First-principles data

Formula	Symmetry	System	Functional	Remark	Result
BiZn₂VO₆	P-1	Sn-for-Bi substitution, at the defect's most favorable μ limit	r2SCAN with HSE06 band edges	further charges may be stable	defect formation energy of the +1 charge state for E_F at the valence band edge -0.84 eV; defect formation energy of the 0 charge state for E_F at the valence band edge 1.53 eV; defect formation energy of the -1 charge state for E_F at the valence band edge 3.80 eV
ordered GeTe₀.₈S₀.₂	Imm2	Te monovacancy, Wyckoff 4d, x = 0, y = 0.1, z = 0.13	DD-RSH-CAM	further charges may be stable	(0/-) defect level above the top of the valence band 0.00 eV; (0/-) defect level below the bottom of the conduction band 0.37 eV; (-/2-) defect level above the top of the valence band 0.00 eV; (-/2-) defect level below the bottom of the conduction band 0.37 eV